Computed values

compound; space group; case; theory; remark; magnetic moment [μ_B/atom]; measured
fcc nickel; -; ferromagnetic (111) planes stacked antiferromagnetically; optB88-vdW; -; 0.00; Ni (Fm-3m): saturation moment per atom = 0.6 μB (bulk)
ZrMn6Si6; P6/mmm; -; DFT (PBE); -; 0.80; -
manganese monotelluride (MnTe); I-4m2; -; SCAN; -; 0.00; -
MnZnO2; P3m1; uniaxial strain ε = +1.6% along [1-100]; TPSS; not the ground state; 1.24; -